First-principles data

Crystal; Case; Functional; Remark; Result
reaction Hf(HN(CH3)2)N* → HfN* + HN(CH3)2* on Hf/N-terminated HfN(100); -; r²SCAN+rVV10//rev-vdW-DF2; "the same calculation in rev-vdW-DF2 missed its lab check; the program warned about an electronic state"; activation energy (Ea) relative to the adsorbed reactant state 0.78 eV
the reaction CCHC* → CCC* + H* on Si-terminated TiSi(210) (axes b < c < a); -; r²SCAN+rVV10//rev-vdW-DF2; the same calculation in rev-vdW-DF2 missed its lab check; activation energy (Ea) relative to the adsorbed reactant state 1.68 eV
dissociation of adsorbed SiH2I into adsorbed SiHI and H on Mo(110); -; RPBE//rev-vdW-DF2; -; activation energy (Ea) relative to the adsorbed reactant state 0.11 eV
the reaction BH3* → BH2* + H* on Ru(10-15); -; rev-vdW-DF2; this method missed its lab check; "activation energy (Ea) relative to the adsorbed reactant state 0.05 eV; energy of the activated complex relative to the reactant in the gas phase -2.86 eV"
dissociation of adsorbed C2H6 into adsorbed C2H5 and H on Ir(111); -; rev-vdW-DF2; this method missed its lab check; "activation energy (Ea) relative to the adsorbed reactant state 0.52 eV; energy of the activated complex relative to the reactant in the gas phase 0.25 eV"
SiClOCH(CH2N(CH3)2)(CH3)* → dmap* + SiCl* on Si-terminated NiSi2(111); dmap: 1-dimethylamino-2-propoxide; r²SCAN+rVV10//rev-vdW-DF2; the same calculation in rev-vdW-DF2 missed its lab check; activation energy (Ea) relative to the adsorbed reactant state 0.20 eV
elementary step (CH3)3CNH2* → CH3C(CH2)(CH3)NH2* + H* on NH-covered Rh(111) with 7.9 preadsorbed NH per nm²; slab area 1.01 × 10⁻¹⁴ cm² per cell; r²SCAN+rVV10//rev-vdW-DF2; "the same calculation in rev-vdW-DF2 missed its lab check on clean surfaces' barriers; the layer rearranges into a higher form than its reference, and a lower one may exist; the slab's lower magnetic state isn't used"; "activation energy (Ea) relative to the adsorbed reactant state 1.36 eV; energy of the activated complex relative to the reactant in the gas phase 0.71 eV"
dissociation of adsorbed NH2 into adsorbed NH and H on Cu(111); -; RPBE//rev-vdW-DF2; -; activation energy (Ea) relative to the adsorbed reactant state 1.57 eV
surface reaction CH3CH2CH2* → CH3CH2CH* + H* on the Si-terminated PtSi(011) surface (axes b < a < c); -; optB88-vdW//rev-vdW-DF2; "the same calculation in rev-vdW-DF2 missed its lab check; the barrier may be too low, as DFT didn't follow the whole path"; activation energy (Ea) relative to the adsorbed reactant state 1.78 eV
splitting of chemisorbed C2H5 into adsorbed C2H4 and a hydrogen adatom on Al-terminated RuAl(100); -; optB88-vdW//rev-vdW-DF2; the same calculation in rev-vdW-DF2 missed its lab check; activation energy (Ea) relative to the adsorbed reactant state 1.21 eV
reaction Ti(CH3CH(CH3)O)* → Ti(CH3C(CH3)O)* + H* on Si-terminated C54-TiSi2(111); -; rev-vdW-DF2; "this method missed its lab check; the barrier may be too low, as DFT didn't follow the whole path; the saddle is mainly another motion than the bond's breaking"; activation energy (Ea) relative to the adsorbed reactant state 1.13 eV
loss of one H atom from adsorbed CH2NH to the Al/Co-terminated CoAl(110) surface, leaving CH2N* and H*; -; optB88-vdW//rev-vdW-DF2; the same calculation in rev-vdW-DF2 missed its lab check; "activation energy (Ea) relative to the adsorbed reactant state 0.61 eV; energy of the activated complex relative to the reactant in the gas phase -1.27 eV"
CH2CHCCH(ads) → CHCHCCH(ads) + H(ads) on hexagonal MoSi2(10-11) (Si termination); -; RPBE//rev-vdW-DF2; a much lower path may exist; "activation energy (Ea) relative to the adsorbed reactant state 1.29 eV; energy of the activated complex relative to the reactant in the gas phase -1.13 eV"
the reaction Ti(HN(CH3)2)(N(CH3)2)(NH2)* → Ti(N(CH3)2)(NH2)* + HN(CH3)2* on N/Ti-terminated TiN(100); -; r²SCAN+rVV10//rev-vdW-DF2; the same calculation in rev-vdW-DF2 missed its lab check; activation energy (Ea) relative to the adsorbed reactant state 0.66 eV
surface reaction CNH2(a) → CNH(a) + H(a) on the N termination of ε-TaN(10-11); -; RPBE//rev-vdW-DF2; -; activation energy (Ea) relative to the adsorbed reactant state 1.20 eV
the reaction CH3CHCH3* → CH3CCH3* + H* on Al-terminated γ-TiAl(110); -; rev-vdW-DF2; this method missed its lab check; activation energy (Ea) relative to the adsorbed reactant state 1.13 eV
splitting of chemisorbed CH3N into adsorbed CH3 and a nitrogen adatom on Si-terminated CoSi2(111); -; rev-vdW-DF2; "this method missed its lab check; the surface itself rearranges"; activation energy (Ea) relative to the adsorbed reactant state 2.25 eV
CH3NH* → CH2NH* + H* step on the Si-terminated RhSi(011) slab (MnP prototype, axes b < a < c); -; r²SCAN+rVV10//rev-vdW-DF2; the same calculation in rev-vdW-DF2 missed its lab check; activation energy (Ea) relative to the adsorbed reactant state 0.94 eV
reaction cyclo[CH(SiH)CHCHCHCH]* → (Cp)* + SiH* on Si-terminated Mo3Si(110); -; optB88-vdW//rev-vdW-DF2; the same calculation in rev-vdW-DF2 missed its lab check; activation energy (Ea) relative to the adsorbed reactant state 0.48 eV
the reaction Ta(CH3)Cl* → Ta(CH3)* + Cl* on Si-terminated TaSi2(10-12); -; optB88-vdW//rev-vdW-DF2; the same calculation in rev-vdW-DF2 missed its lab check; activation energy (Ea) relative to the adsorbed reactant state 0.68 eV
the reaction CH3N(C)CH2CH2NCH3* → CH3N(C)CH2CH2NCH2* + H* on Al/Ni-terminated NiAl(110); -; RPBE//rev-vdW-DF2; -; activation energy (Ea) relative to the adsorbed reactant state 0.95 eV
the reaction Mo(N(CH3)2)(NH3)* → Mo(HN(CH3)2)(NH2)* on Mo/N-terminated β-Mo2N(001); -; optB88-vdW//rev-vdW-DF2; the same calculation in rev-vdW-DF2 missed its lab check; activation energy (Ea) relative to the adsorbed reactant state 1.51 eV
reaction SiHI* → SiH* + I* on Si-terminated ZrSi2(021) (axes c < a < b); -; rev-vdW-DF2; this method missed its lab check; activation energy (Ea) relative to the adsorbed reactant state 0.13 eV
reaction Al(hfac)(CH3)* → Al(CH3)* + hfac* on Al-terminated θ-CuAl2(001); hfac: hexafluoroacetylacetonate; RPBE//rev-vdW-DF2; "the saddle has no imaginary mode on a rigid slab; the barrier may be too low, as DFT didn't follow the whole path"; activation energy (Ea) relative to the adsorbed reactant state 1.35 eV
elementary step Mo(N(CH3)2)_ad → Mo_ad + N(CH3)2_ad on silicon-terminated Mo5Si3(110); -; r²SCAN+rVV10//rev-vdW-DF2; the same calculation in rev-vdW-DF2 missed its lab check; activation energy (Ea) relative to the adsorbed reactant state 1.45 eV
the reaction SiHOC(CH3)(CHC(CH3)(O))* → SiOC(CH3)(CHC(CH3)(O))* + H* on Co(0001); -; optB88-vdW//rev-vdW-DF2; the same calculation in rev-vdW-DF2 missed its lab check; activation energy (Ea) relative to the adsorbed reactant state 0.60 eV
cyclo[CCCH2CHCHCCHCH]* → cyclo[CCCH2CHCCCHCH]* + H* on Al/Ir-terminated IrAl(110); -; RPBE//rev-vdW-DF2; -; activation energy (Ea) relative to the adsorbed reactant state 1.12 eV
dissociation of adsorbed SiBr2CH3 into adsorbed SiBrCH3 and Br on W(110); -; rev-vdW-DF2; "this method missed its lab check; further bonds break past the saddle; the top lies below the separated reactants or products"; activation energy (Ea) relative to the adsorbed reactant state 1.73 eV
CH3CO* decomposition to CH3* + CO* on an Ni-terminated δ-Ni2Si(100) slab with axes labelled so that b < a < c; -; r²SCAN+rVV10//rev-vdW-DF2; the same calculation in rev-vdW-DF2 missed its lab check; activation energy (Ea) relative to the adsorbed reactant state 0.93 eV